Calculated properties

formula  symmetry  system  functional  result
BaSr3Pd2O6  Pmm2  -  HSE  theoretical least direct gap 2.26 eV
Sc3Zr2N5  I4/mmm  -  r²SCAN+rVV10  volume 11.6 Å³ per atom
Si2As2O7  Fdd2  -  r²SCAN  volume 16.3 Å³ per atom
VFeO4  C2/m  -  r²SCAN+U  lowest optical vibration -31 cm⁻¹
Al2GeTe  I-42d  -  r²SCANh  electronic permittivity 9.57; lowest optical vibration at Γ 79 cm⁻¹; highest vibration at Γ, with the longitudinal shift 407 cm⁻¹
ordered In0.4Al0.6As  Cmc2_1  -  r²SCANh  electronic permittivity 8.87; lowest optical vibration at Γ 56 cm⁻¹; highest vibration at Γ, with the longitudinal shift 381 cm⁻¹
ilmenite-type ZnTiO3  R-3  carriers: electrons  HSE  electron mass in HSE06, in the lightest direction 2.53 mₑ; electron mass in HSE06, in the heaviest direction 5.16 mₑ; assured density-of-states mass of the electrons in HSE06 9.70 mₑ; complexity factor of the electrons in HSE06 7.8; assured complexity factor of the electrons in HSE06 7.8; least vertical distance from the electrons' band to the next, near its edge, in HSE06 0.11 eV
ReRb3O5(001) surface  P-1  -  r²SCAN  surface energy 0.22 J/m²